When an N atom (bonded to 3 Si at 1.70 to 1.78 Å; 1.8 Å from the defect's centre; 3.7 Å into the amorphous Si3N4 from the interface at the N face (000-1) of GaN) at a Si dangling bond (backed by three N) (charge 0; spin moment 1 μB; 5.1 Å into the amorphous Si3N4 from the interface at the N face (000-1) of GaN) in a stack of Si3N4 on the polar faces of GaN is calculated with PBEsol ΔSCF on HSE06 geometries (remark: atoms' shifts narrowly missed their lab check; one small model of the interface), the N 1s core-level shift in the initial-state approximation, with respect to the same atom in the absence of the defect is 0.06 eV and the N 1s ΔBE, final-state part (with defect minus without, same atom) is -0.12 eV. When an N atom (in a molecule with no bond to the surface; bonded to 3 C; one of 2 alike) of intact adsorbed 1,3-dimethylimidazol-2-ylidene on Si(100)-(2×1) with every dimer capped by one OH and one H, the OH groups aligned on one side of the row (adsorbed at an areal density of 0.85/nm²) is calculated with r2SCAN ΔSCF on r2SCAN+rVV10 geometries (remark: not checked against measurements; the surface is metastable, as it has a lower form; at best metastable, as a reacted form is lower), the initial-state part of the N 1s shift (relative to N bonded to 3 C in gaseous IMe) is 1.51 eV. When an N atom (bonded to 2 C and Hf) of intact adsorbed Hf(NEt2)4 on clean (110) surface of molybdenum (adsorbed at an areal density of 0.65/nm²) is calculated with r2SCAN ΔSCF on r2SCAN+rVV10 geometries (remark: not checked against measurements), the initial-state part of the N 1s shift (relative to N bonded to 2 C and Hf in gaseous Hf(NEt2)4, after adding the adsorbate-free surface's work function) is 1.61 eV. We ran r2SCAN ΔSCF on r2SCAN+rVV10 geometries on an N atom (in C4H13N2Si; bonded to 2 C and Si; accepting an H bond from N; one of 2 alike) of the adsorbed product of the step N-H* + SiH(NMe2)3 → N-SiH(NMe2)2* + HNMe2 on (111) face of TiN with NH filling all positions of the missing next nitrogen layer (adsorbed at an areal density of 1.08/nm²) (remark: not checked against measurements; an idealized termination; the product may have lower forms) and found that its initial-state part of the N 1s shift (relative to N bonded to 2 C and Si in gaseous SiH(NMe2)3, after adding the adsorbate-free surface's work function) is -0.38 eV. When a surface N atom (bonded to 3 Al, and to Mo of the adsorbate; level with the adsorbate-free surface's top heavy atom) beside reacted MoF6 (split into F4Mo (on Al and N) and 2 × F (on Al)) on clean AlN(10-10) surface (adsorbed at an areal density of 1.08/nm²) is calculated with r2SCAN ΔSCF on r2SCAN+rVV10 geometries (remark: its lab check passed, but had no case like this; other products may be lower), the initial-state contribution to the N 1s core-level shift relative to the substrate peak is 1.46 eV. When an N atom (bonded to 2 C and Hf) of intact adsorbed Hf(NMe2)4 on uncovered, distorted (100) face of TaN in its cubic phase (adsorbed at an areal density of 0.65/nm²) is calculated with r2SCAN ΔSCF on r2SCAN+rVV10 geometries (remark: not checked against measurements; the thin slab distorts; the surface is metastable, as it has a lower form; the slab is probably too thin, so it may be 0.4 eV off), the initial-state N 1s CLS (ref.: N bonded to 2 C and Hf in gas-phase TDMAHf, work function Φ of the adsorbate-free surface added) is 1.02 eV.